(011)-twinned MnP-type NiSi with Ni replaced by Mn at the twin boundary, 3.01 solute atoms/nm² by r2SCAN meta-GGA => shortest Mn-Si contact 2.22 Å, shortest Mn-Ni contact 2.62 Å, Mn solute Bader net charge 0.02 e, dilation normal to the GB plane relative to the clean GB -0.02 Å